When MoHfN(101) [P4/nmm] (8.8 Å film) is calculated with DFT-HSE06, the calculated energy band gap is 0.00 eV.
When NaCoCaBaN [Imma] is calculated with DFT-r2SCAN, the average volume per atom is 22.2 Å³/atom.
When InAuCo(11-20) [P3m1] (4.4 Å film) is calculated with DFT-PBEsol, the WF is 4.48 eV.
When a Bi substitutional on S (Bi_S) (next to 1 Sb) in a sheet of SbS2 (1 in 20) is calculated with r2SCAN+D4, the calculated largest energy gap near the Fermi level is 0.964 eV and the calculated E_LUMO − E_HOMO is 0.184 eV.
When the neutral Ge self-interstitial (Ge_i) in Sn3Ge7Si6 [R3m] (48-atom cell, from the pure elements) is calculated with DFT (LDA) (remark: doubtful: it includes the strain energy of another functional's geometry), the formation energy E_f is 2.55 eV.
When a neutral Si-on-Ge antisite (Si_Ge) in GeSiN2O [Pmm2] (40-atom cell) is calculated with SCAN, the calculated largest energy gap near the Fermi level is 4.171 eV and the calculated E_LUMO − E_HOMO is 4.171 eV.
We ran rVV10 on an Ir substitutional on In (Ir_In) (site 2 of 2) in In3Te4 [R-3m] (1 in 12) and found that its mean density of states in a window of roughly ±0.4 eV centred on E_F is 0.340 states/eV per atom.
We ran DFT-r2SCAN on Zr3ZnN [Cmcm] and found that its unit-cell parameter a is 3.353 Å, its lattice constant b is 11.48 Å and its lattice parameter c is 8.887 Å.
We ran GAM on a (010) slab of AuYSrSe3 (about 8 Å thick (on the ordered crystal's own axes), with Te for the outermost Se) and found that its CBM depth below vacuum is 3.79 eV.
We ran rev-vdW-DF2 on beta-W-type InNb3 and found that its mean density of states in a window of roughly ±0.4 eV centred on E_F is 1.338 states/eV per atom.
When CuSr2P2O8 [C2/m] is calculated with DFT-PBEsol (remark: not the ground state), the net magnetic moment μ is 0.08 Bohr magnetons per atom.
We ran WC on a neutral vacancy on the Au sublattice (V_Au) in AlAuNiZr [P-6m2] (32-atom cell, from the pure elements) (remark: doubtful: it includes the strain energy of another functional's geometry) and found that its formation energy E_f is 2.33 eV.
We ran DFT-PBEsol on SnPb3Se3Te(110) [P4mm] (15.7 Å film) (remark: doubtful: the gap is so narrow that the bands may be crossed or inverted) and found that its calculated lowest direct bandgap is 0.077 eV.
We ran DFT-r2SCAN on Cu2BaSi(010) [Pmmn] (13.1 Å film) and found that its surface energy γ is 0.93 J m⁻².
When Sn3PtPd2Sc3 [P-6] is calculated with DFT-PBEsol, the calculated energy band gap is 0.00 eV.
We ran DFT-PBEsol on a (110) slab of AgMg3Sr4 (about 11 Å thick (on the ordered crystal's own axes), with Eu for the outermost Sr) and found that its net magnetic moment μ is 0.92 Bohr magnetons per atom.